Calculated properties

1. MgH2O2, sheet: PBEsol+U electron band mass 0.73 mₑ